First-principles data

compound  space group  case  theory  formation energy [eV]
Mn2FeWO6  R3  neutral O vacancy, O-rich  r²SCAN  5.1
Bi2Si3O9  P63/m  neutral O vacancy, O-rich  r²SCAN0  4.9
Ti4CO5  C2/m  neutral O vacancy, O-rich  r²SCAN  5.5
Nb₆Sr₁₄O₂₉  P1, triclinic  neutral vacant oxygen site (Va(O)), O-rich growth conditions  HSE06  5.2
Ag₁₆Ca₆N  Im3̄m, cubic  neutral vacant nitrogen site (Va(N)), N-rich growth conditions  r²SCAN  2.5
Pd₂Th₂NdSi₄  C2/m, monoclinic  neutral vacant thorium site (Va(Th)), Th-rich growth conditions  r²SCAN  4.8
WO3  P21/c  neutral O vacancy, O-rich  r²SCAN  3.8
CuV2O6  P-1  neutral V vacancy, V-rich  r²SCAN+U  10.6